With r2SCAN+rVV10+SOC, we obtain for the (10-10) surface of Y3Pt2AgIn3 (P-62m) (6.7 Å film) a near-Fermi-level density of states (DOS, window half-width ≈ 0.2 eV) of 0.781 states/eV per atom.
Calculations on the (11-20) surface of MnCuGa (P63/mmc) (8.2 Å film) with DFT (LDA) yield a near-Fermi-level density of states (DOS, window half-width ≈ 0.2 eV) of 0.739 states/eV per atom, a spin polarisation near the Fermi level of -44.46 % and a largest local magnetic moment (spin contribution) of 3.320 μB.
With r2SCAN+rVV10, we obtain for intermetallic Sr2Ag2Ga (C2/c, no. 15) a near-Fermi-level density of states (DOS, window half-width ≈ 0.2 eV) of 0.572 states/eV per atom.
Calculations on the (001) surface of Ti4C2O (C2/m) (13.9 Å film) with r2SCAN+D3(BJ) yield a near-Fermi-level density of states (DOS, window half-width ≈ 0.2 eV) of 0.531 states/eV per atom.
With DFT-r2SCAN, we obtain for the (0 0 1) facet of magnesium iridium oxide (MgIr2O6) (P4_2/mnm, no. 136) (18.5 Å film) a near-Fermi-level density of states (DOS, window half-width ≈ 0.2 eV) of 0.526 states/eV per atom.
With DFT-r2SCAN, we obtain for the (010) surface of Pt4CuSn (C2/m) (9.4 Å film) a near-Fermi-level density of states (DOS, window half-width ≈ 0.2 eV) of 0.601 states/eV per atom.
Calculations on a thin (100)-oriented layer of HfGe2 (hafnium digermanide) (about 8 Å thick, with Pb for the outermost Ge) with optB88-vdW yield a near-Fermi-level density of states (DOS, window half-width ≈ 0.2 eV) of 0.571 states/eV per atom.
Calculations on the (1 0 1) facet of zirconium manganese germanide (ZrMnGe2) (P4/nmm, no. 129) (10.4 Å film) with DFT-r2SCAN (remark: doubtful) yield a near-Fermi-level density of states (DOS, window half-width ≈ 0.2 eV) of 0.499 states/eV per atom, a spin polarisation near the Fermi level of 15.49 % and a largest local magnetic moment (spin contribution) of 3.968 μB.
Calculations on intermetallic Y2CuAl3 (Cm, no. 8) with DFT-r2SCAN yield a near-Fermi-level density of states (DOS, window half-width ≈ 0.2 eV) of 0.603 states/eV per atom.
With DFT-PBEsol, we obtain for a (110) film of La3PdZn (about 10 Å thick (on the ordered crystal's own axes), with Ce for the outermost La) a near-Fermi-level density of states (DOS, window half-width ≈ 0.2 eV) of 1.464 states/eV per atom, a spin polarisation near the Fermi level of 19.47 % and a largest local magnetic moment (spin contribution) of 0.341 μB.
With mTASK, we obtain for the (10-10) facet of intermetallic SrMgAg2Ga2 (P-3m1, no. 164) (11.6 Å film) a near-Fermi-level density of states (DOS, window half-width ≈ 0.2 eV) of 0.451 states/eV per atom.
With r2SCAN+SOC, we obtain for the (10-10) facet of AsBi2Te (R-3m, no. 166) (5.2 Å film) (remark: doubtful) a near-Fermi-level density of states (DOS, window half-width ≈ 0.2 eV) of 0.282 states/eV per atom.
Calculations on a thin (100)-oriented layer of intermetallic ZrPd2Cu (about 8 Å thick ({110} on the underlying tetragonal axes)) with DFT-PBEsol yield a near-Fermi-level density of states (DOS, window half-width ≈ 0.2 eV) of 0.888 states/eV per atom.
Calculations on the (11-20) facet of lanthanum gold arsenide (LaAuAs) (P3m1, no. 156) (4.4 Å film) with DFT-HSE06 (remark: doubtful) yield a near-Fermi-level density of states (DOS, window half-width ≈ 0.2 eV) of 0.556 states/eV per atom.
With HSEsol, we obtain for the (100) surface of Pt2Sn (I4/mmm) (5.9 Å film) a near-Fermi-level density of states (DOS, window half-width ≈ 0.2 eV) of 0.414 states/eV per atom.
With GAM, we obtain for the (100) surface of U2Pd2Sn (P4/mbm) (7.4 Å film) a near-Fermi-level density of states (DOS, window half-width ≈ 0.2 eV) of 2.188 states/eV per atom, a spin polarisation near the Fermi level of 82.28 % and a largest local magnetic moment (spin contribution) of 3.067 μB.
Calculations on the (11-20) facet of intermetallic FePd3 (R-3m, no. 166) (8.2 Å film) with DFT (LDA) yield a near-Fermi-level density of states (DOS, window half-width ≈ 0.2 eV) of 1.071 states/eV per atom, a spin polarisation near the Fermi level of -32.34 % and a largest local magnetic moment (spin contribution) of 3.248 μB.
Calculations on the (1 0 0) facet of manganese germanide (Mn5Ge) (Cmmm, no. 65) (3.7 Å film) with optB86b-vdW+SOC (remark: doubtful) yield a near-Fermi-level density of states (DOS, window half-width ≈ 0.2 eV) of 1.093 states/eV per atom, a largest local magnetic moment (spin contribution) of 2.822 μB and a largest absolute orbital contribution to an atom's magnetic moment of 0.017 μB.
Calculations on the (10-10) facet of intermetallic LaRu2NiGa4 (R-3m, no. 166) (4.8 Å film) with DFT-HSE06 yield a near-Fermi-level density of states (DOS, window half-width ≈ 0.2 eV) of 0.471 states/eV per atom.
With HISS+SOC, we obtain for intermetallic SrPt2In2 (P2_1/m, no. 11) a near-Fermi-level density of states (DOS, window half-width ≈ 0.2 eV) of 0.383 states/eV per atom.
With DFT-r2SCAN, we obtain for Sr2AuIn3 (Cm) a near-Fermi-level density of states (DOS, window half-width ≈ 0.2 eV) of 0.457 states/eV per atom.
With DFT-r2SCAN, we obtain for the (10-10) facet of chromium palladium phosphide (CrPdP) (P-62m, no. 189) (21.9 Å film) a near-Fermi-level density of states (DOS, window half-width ≈ 0.2 eV) of 0.312 states/eV per atom, a spin polarisation near the Fermi level of 16.31 % and a largest local magnetic moment (spin contribution) of 3.516 μB.
Calculations on the (1 0 0) facet of barium silver bismuth arsenide (BaAg2BiAs) (P4/nmm, no. 129) (4.7 Å film) with DFT-PBEsol (remark: doubtful) yield a near-Fermi-level density of states (DOS, window half-width ≈ 0.2 eV) of 0.282 states/eV per atom.
With DFT-PBEsol, we obtain for the (100) surface of NiAgZn4 (C2/m) (12.9 Å film) a near-Fermi-level density of states (DOS, window half-width ≈ 0.2 eV) of 0.312 states/eV per atom.
Calculations on the (100) surface of Fe3Ir8 (C2/m) (8.1 Å film) with DFT-HSE06 yield a near-Fermi-level density of states (DOS, window half-width ≈ 0.2 eV) of 0.525 states/eV per atom, a spin polarisation near the Fermi level of -1.58 % and a largest local magnetic moment (spin contribution) of 3.605 μB.
Calculations on the (100) surface of MoNi2Si2 (P4/mbm) (16.8 Å film) with HISS yield a near-Fermi-level density of states (DOS, window half-width ≈ 0.2 eV) of 0.251 states/eV per atom.
Calculations on the (1 0 1) facet of Au2SiTe4 (I-42m, no. 121) (15.6 Å film) with r2SCAN+SOC yield a near-Fermi-level density of states (DOS, window half-width ≈ 0.2 eV) of 0.573 states/eV per atom.
With DFT (LDA), we obtain for TiRh2Al (I4/mmm) a near-Fermi-level density of states (DOS, window half-width ≈ 0.2 eV) of 0.384 states/eV per atom and a ⟨vF⟩ of 4.817 10⁵ m/s.
With DFT-r2SCAN, we obtain for the (10-10) facet of strontium rhodium antimonide (Sr6RhSb2) (P-62m, no. 189) (22.5 Å film) a near-Fermi-level density of states (DOS, window half-width ≈ 0.2 eV) of 0.572 states/eV per atom.
With WC, we obtain for HfTiSi (P-62m) a near-Fermi-level density of states (DOS, window half-width ≈ 0.2 eV) of 0.527 states/eV per atom.
Calculations on the (0 0 1) facet of barium strontium germanide (BaSrGe3) (Cmcm, no. 63) (6.3 Å film) with r2SCAN+SOC yield a near-Fermi-level density of states (DOS, window half-width ≈ 0.2 eV) of 0.588 states/eV per atom.
With DFT-PBEsol, we obtain for a thin (10-10)-oriented layer of magnesium yttrium nitride (MgY3N) (about 8 Å thick ({211} on the underlying cubic axes), with La for the outermost Y) a near-Fermi-level density of states (DOS, window half-width ≈ 0.2 eV) of 0.975 states/eV per atom.